Simulation summary

| Formula | Space group | System | Theory | Remark | Result |
|---|---|---|---|---|---|
| L12 AgCu3 | No. 221 | - | HSE03 | - | cell volume per atom 13.5 Å³/atom |
| Au3V | No. 221 | on the lattice of VPt3 | r2SCAN | doubtful | longitudinal wave velocity of the polycrystalline aggregate 4.490 km/s; S-wave velocity of the polycrystalline material 1.611 km/s; θD^el 221.9 K |
| Pb3MgS2SeTe | No. 107 | - | r2SCAN | - | E_form -0.75 eV atom⁻¹ |
| CdCaSr4 | No. 123 | - | PET-OMAD-S (machine-learned potential) | - | elastic stiffness coefficient c44 13.07 GPa; Voigt-Reuss-Hill Poisson ratio ν_VRH 0.235; longitudinal wave velocity of the polycrystalline aggregate 3.000 km/s; S-wave velocity of the polycrystalline material 1.766 km/s; θD^el 166.2 K |
| ScCsTe2O8 | P-3m1 | - | MACE-MPA-0 (machine-learned potential) | - | frequency of the lowest Γ-point optical mode (negative values denote imaginary frequencies) -68.99 cm⁻¹ |
| Ga2TeS | R3m | - | HSE06+D3 | doubtful | harmonic mean of the directional hole effective masses 0.494 m_0 |
| Cu7Pt5 | No. 65 | - | PBEsol | - | E_form -0.08 eV atom⁻¹ |
| Zr2Mo2CN3 | Imm2 | +1% uniaxial strain along [010] | SOGGA | - | N(E) within ~0.2 eV of EF 0.438 states/eV per atom |